Computed values

* clean TiN(100), Cl atom (in CH3Cl2Si; bonded to Si, and to Ti of the surface; one of 2 alike) of reacted SiMeCl3 (split into CH3Cl2Si (on Ti) and Cl (on Ti)), coverage = 0.86/nm2: PBEsol ΔSCF on r²SCAN+rVV10 geometries (remark: its lab check passed, but had no case like this; other products may be lower) Cl 2p3/2 core-level binding energy (CLBE, Fermi-level reference, aligned to one measured peak) 199.70 eV
* gas-phase dissociation SbH2(OtBu)⁻ → SbH2⁻ + OtBu: ωB97M-V//ωB97X-D3(BJ) (remark: not checked against measurements) E_diss at 0 K 1.47 eV
* Ge(100)-(2×1), with one SH and one H on each dimer, and every SH on the same side of the row, recoil ejection of H from the surface, kick along the outward normal to the H atom, which has 1 H-Ge bond to the surface and lies 0.89 Å below the highest atom, 1.28 nm² cell at 0 K, one trajectory after a recoil of 3.314 eV: r²SCAN molecular dynamics ΔE_pot(t = 2.26 fs) 1.03 eV, ΔE_pot(t = 5.28 fs) 2.29 eV, ΔE_pot(t = 9.8 fs) 2.81 eV, ΔE_pot(t = 16.14 fs) 3.02 eV
* cubic SrTiO₃ (Pm-3m) doped with Sb on 3.7% of the Ti sites (6.2×10²⁰ cm⁻³), periodic charge-neutral doping, pristine r2SCAN lattice constants, SOC not included: LAK on r²SCAN geometries (remark: the same calculation in HSE06 missed its lab check; forms that distort the whole host were lower) calculated doping-induced band gap change between the host-like band edges 0.110 eV
* gas-phase abstraction Ru(dmbd)(CO)3 + Br → Ru(CH3C(CH2)C(CH2)CH2)(CO)3 + HBr, dmbd: 2,3-dimethylbutadiene: transition-state theory with Eckart tunneling on PW6B95-D3(BJ)//ωB97X-D3(BJ) (remark: not checked against measurements) log10 of the high-pressure-limit rate constant (cm³ molecule⁻¹ s⁻¹) at 100 °C -14.0, log10 of the high-pressure-limit rate constant (cm³ molecule⁻¹ s⁻¹) at 200 °C -13.7, log10 of the high-pressure-limit rate constant (cm³ molecule⁻¹ s⁻¹) at 300 °C -13.4, log10 of the high-pressure-limit rate constant (cm³ molecule⁻¹ s⁻¹) at 400 °C -13.2
* CuPd (space group Pm-3m), in tension along [100], other stresses relaxed: r²SCAN (remark: past the first instability in r2SCAN) stored elastic energy at 7.5% elongation 7.6 meV per atom, stored elastic energy at 8.8% elongation 9.2 meV per atom, stored elastic energy at 10% elongation 10.7 meV per atom
* bixbyite Sc₂O₃, interstitial Ge diffusion, path: the lowest for long-range travel, charge 0: HSE (remark: not checked against measurements) migration energy barrier 1.41 eV, migration volume (positive if pressure raises the barrier) 5.0 Å3, dE_m/dε for in-plane biaxial strain, (001) plane (ε > 0 in tension, min. over orientations) -178 meV/%, rate of change of the diffusion barrier with equibiaxial tensile strain in the (001) plane, highest value over orientations 97 meV/%, min. dE_m/dε over orientations (uniaxial stress ∥ [110], tensile ε > 0) -68 meV/%, maximum strain derivative of the migration barrier over orientations, uniaxial stress along [110] (tensile strain positive) 103 meV/%
* Mo (space group Im3̄m), periodically ordered alloy containing 1 Mn_Mo per 16 Mo lattice sites, Mo₁₅Mn (Pm-3m), neutral cell, [100] uniaxial tension with lateral and shear stresses relaxed: r²SCAN stored elastic energy at 1% elongation 1.7 meV per atom, stored elastic energy at 2.5% elongation 10.5 meV per atom, stored elastic energy at 5% elongation 39.9 meV per atom, stored elastic energy at 7.5% elongation 84.2 meV per atom, stored elastic energy at 10% elongation 139.6 meV per atom, stored elastic energy at 12.5% elongation 201.3 meV per atom
* Si(111), with one Br on each top Si atom, etch step (*Si)3SiBr + H2O(g) → (*Si)3Si(OH) + HBr(g) (H2O replacing Br), 1.15 nm² cell: HSE06-D3(BJ)//r²SCAN+rVV10 (remark: r2SCAN+rVV10 missed its lab check on barriers; a higher saddle may lie on the way) activation energy E_a with respect to the adsorbed reactant state 1.68 eV, TS energy relative to isolated reactants 1.54 eV, transition-state energy relative to the adsorbed products 1.61 eV
* single W adatom on the Cu(111) surface whose outermost layer is one-quarter Sn: transition-state theory on RPBE with r²SCAN+rVV10's prefactor (remark: not checked against measurements; the adatom is metastable, as it's lower once it enters or rearranges the surface; functionals disagree on its spin; the added element's arrangement is assumed; the prefactor is assumed, and may be tenfold off) exchange rate per path with a surface atom at 25 °C 0.046 s⁻¹, exchange rate per path with a surface atom at 100 °C 26 s⁻¹, exchange rate per path with a surface atom at 250 °C 36000 s⁻¹, exchange rate per path with a surface atom at 400 °C 2e+06 s⁻¹
* wurtzite AlN, Tc at the Al position (Tc_Al), charge -2, spin 2, about Cs symmetry, nucleus: N with 4 Al at 1.87 to 1.91 Å, 3.4 Å from the atom with the most spin, mean of 2 alike: r²SCAN on HSE06 geometries quadrupolar coupling constant C_Q for nitrogen-14 -0.07 MHz, site spin magnetisation (Voronoi-cell integration) 0.034 electrons
* bare Pt(111) surface, N atom (in H3NSi3; bonded to 3 Si, and to Pt of the surface) of reacted trisilylamine (split into H3NSi3 (on Pt) and 6 × H (on Pt)), coverage = 0.94/nm2: RPBE ΔSCF on r²SCAN+rVV10 geometries (remark: its lab check passed, but had no case like this; other products may be lower) N 1s core-level binding energy (CLBE, Fermi-level reference, aligned to one measured peak) 397.04 eV
* non-crystalline In-Ga oxide of metal composition In:Ga = 1:2, O atom (neighbours Ga at 1.81 Å (which has 4 O), Ga at 1.83 Å (4 O), In at 2.21 Å (5 O)), defect-free quenched configuration #3, spectral broadening 1 eV, measured ZnO peak used as the energy calibration standard: r²SCAN with a full core hole (remark: such values missed their lab check; a learned potential made the glass) O K-edge XANES onset energy at σ = 0.25 Mb 532.85 eV, E_centroid (O K-edge XAS, 528–548 eV) 538.65 eV, O K-edge absorption peak energy (single peak) 534.6 eV
* amorphous In-Ga-Zn-O (In:Ga:Zn = 2:3:1), In atom (with a share of the trapped electrons; neighbours O at 2.14, 2.19 and 2.23 Å; nearest metal Ga at 2.99 Å; 1.63 Å from the defect) at an O vacancy (charge 0; the missing O was bonded to 1 In and 2 Ga; nearest metals In at 1.6 Å, Ga at 1.8 Å, Ga at 2.1 Å, In at 2.9 Å and In at 3.6 Å): r²SCAN (remark: such values missed their lab check, which had only other elements; a learned potential made the glass; the sign means little, as η is near 1) ¹¹⁵In NMR quadrupolar coupling parameter C_Q -184 MHz, quadrupole asymmetry parameter η 0.95
* transition state of the gas-phase protolysis Rh(EtCp)(CO)2 + HBr → RhBr(CO)2 + EtCpH, singlet path; EtCpH: 1-ethylcyclopentadiene: ωB97X-D3(BJ) H-C distance (forming bond) 1.32 Å, H–C Mayer bond order (forming bond) 0.49
* gas-phase dissociative ionization e⁻ + WOCl₄(thf) → WOCl₃(thf) + Cl⁺ + 2 e⁻, thf: tetrahydrofuran: PBE0-D3(BJ)//ωB97X-D3(BJ) (remark: not checked against measurements) E_th (thermochemical, 0 K) 15.58 eV